First-principles data

crystal & space group & case & functional & remark & average volume per atom [A^3/atom] \\
\hline
Mo4SSe7 & Pm & -2.4% uniaxial strain along [100] & PET-MAD-S 1.6+D3(BJ) (machine-learned potential) & - & 20.0 \\
hexagonal Ni4GeSi & P-6m2 & - & PBE & - & 11.5 \\
cryolite-type sodium hexafluoroyttrate & - & - & PBEsol & - & 14.2 \\
monoclinic AsAl2BN4 & Pm & - & PBE & - & 9.8 \\
rhombohedral Nb2FePt3 & R-3m & - & MACE-MPA-0 (machine-learned potential) & not the ground state & 16.0 \\
Ca2BiVO6 & I4/m & - & PBE & - & 13.4 \\
orthorhombic CdZnSeTe & Pmm2 & -2% isotropic strain within the (001) plane & rev-vdW-DF2 & - & 29.1 \\
monoclinic GeSi2N4 & P21/m & +2% isotropic strain within the (001) plane & PBE & - & 11.6 \\
monoclinic Sr6Pr2Fe4O15 & C2 & - & PBE+U & - & 16.5 \\
hexagonal IrRhCu6 & P-6m2 & at a pressure of 4 GPa & MACE-MPA-0 (machine-learned potential) & - & 12.4 \\
monoclinic FeWSn2 & P21 & +2.4% isotropic strain within the (010) plane & PBE & - & 18.7 \\
SrFe2ZrO6 & P4/mmm & at 3 GPa & LDA & - & 9.7 \\
orthorhombic SrLa3Ni2O8 & Amm2 & - & PBE+U & - & 13.5 \\
trigonal InGa2N3 & P3m1 & +2% isotropic strain within the (0001) plane & GFN1-xTB (tight binding) & - & 14.6 \\
tetragonal CsScBr2Cl & P4/mmm & - & rev-vdW-DF2 & - & 29.9 \\
InB2AlN4 & P3m1 & - & PET-OMAD-S (machine-learned potential) & - & 9.2 \\